First-principles data

We ran r2SCAN on Si in Ge(001) at +3.5% strain under I at Δμ = −0.03 eV and found that its γ_surf is 0.301 J/m², its clearing potential Δμ_clear is -0.853 eV, its average surface stress is -0.410 N/m, its distance in μ from phase coexistence is 0.73 eV and its E_seg is -0.117 eV.

We ran LDA on P incorporated in Si(001) at ε = −2% under Te exposure with Δμ(Te) = −0.35 eV and found that its γ_surf is 0.685 J/m², its average surface stress is -1.17 N/m, its distance in μ from phase coexistence is 0.65 eV and its E_seg is -0.144 eV.

We ran r2SCAN on Sn incorporated in Ge(001) at ε = +1% under H exposure with Δμ(H) = 0 eV and found that its γ_surf is 0.410 J/m², its average surface stress is 0.322 N/m, its distance in μ from phase coexistence is 0.034 eV and its E_seg is -0.0905 eV.